spin-polarised G₀W₀@HSE06 run on ZrV₂O₆ (Cm), start: HSE06 finished: E(lowest unoccupied d) − E_CBM (G₀W₀/HSE06) = 0.00 eV
spin-polarised G₀W₀@HSE06 run on In3VO6 (R-3), start: HSE06 finished: E(lowest unoccupied d) − E_CBM (G₀W₀/HSE06) = 1.39 eV
spin-polarised G₀W₀@HSE06 run on SrNi₄O₈ (R-3m), start: HSE06 finished: E(lowest unoccupied d) − E_CBM (G₀W₀/HSE06) = 0.00 eV
spin-polarised G₀W₀@HSE06 run on CrP₂O₇ (P2₁), start: HSE06 finished: E(lowest unoccupied d) − E_CBM (G₀W₀/HSE06) = 0.00 eV